First-principles data

Task: estimate the GGA-PBEsol result for Ta8Ge (I4/mmm, No. 139).
Answer: theoretical bandgap energy 0.0 eV

Task: estimate the SCAN0 result for NaCu2SbS4 (I-42m, No. 121).
Answer: theoretical bandgap energy 2.2 eV

Task: estimate the PBEsol+DMFT result for TiMnO4 (P2_1/c, No. 14) (+1% biaxial strain in the (001) plane).
Answer: theoretical bandgap energy 1.8 eV

Q: What does r2SCAN+SOC give for TaNbWMo (F-43m, No. 216)?
A: The theoretical bandgap energy is 0.0 eV.